Simulation summary

## 3C-silicon carbide (#216), cobalt substitutional on silicon, 3C polytype, charge 0, spin 1/2, about Cs symmetry, nucleus: Si with 4 C at 1.86 to 1.89 Å, 3.13 Å from the atom with the most spin
HSE06 results
site spin magnetisation (Voronoi-cell integration): 0.014 electrons
s-projected spin magnetization within the atom's PAW sphere: 0.003 electrons
p-projected spin magnetization within the atom's PAW sphere: 0.006 electrons
d-projected spin magnetization within the atom's PAW sphere: 0.001 electrons

## zinc-blende Si0.5Ge0.5 (#216), gold substitutional on silicon, an ordered alloy, charge 0, spin 1/2, about Cs symmetry, nucleus: Ge with 3 Si at 2.38 to 2.41 Å and 1 Au at 2.51 Å, with the most spin, mean of 2 alike
DD-PBE0 on HSE06 geometries results
remark: not the lowest state that a search found; the ground state is unsure; sensitive to the k-mesh
site spin magnetisation (Voronoi-cell integration): 0.154 electrons